- cubic OsCaBa2O6 [Fm-3m]: DFT (PBE) (remark: not the ground state) average DOS within approximately ±0.4 eV of the Fermi level 0.403 states/eV per atom, spin polarization P close to the Fermi level 54.93 %, largest local spin magnetic moment μ_spin 1.091 μB
- trigonal NbTa2N3 [P3], Sb_Ta (site 4 of 4), 25% Sb doping: r2SCAN meta-GGA average DOS within approximately ±0.4 eV of the Fermi level 0.290 states/eV per atom